Calculated properties

cubic In12Mn (space group Im-3) / GGA-PBEsol (remark: without LO-TO splitting) / highest zone-center phonon frequency 122 cm⁻¹
tetragonal In4AsPBi2 (space group I-4), -0.75% biaxial strain in the (001) plane / PET-MAD-S 1.6 (machine-learned potential) / energy relative to the unstrained cell 0.702 meV/atom / mean in-plane stress, positive in tension -0.471 GPa
tetragonal ZnMoNbTi (space group P4mm) / GGA-PBEsol / formation energy -0.15 eV per atom
trigonal AlGa7S8 (space group P3m1), -0.5% uniaxial strain along [11-20] / HSE06+D3(BJ) / calculated smallest direct gap 2.839 eV / energy relative to the unstrained cell 0.189 meV/atom / uniaxial stress, positive in tension -0.586 GPa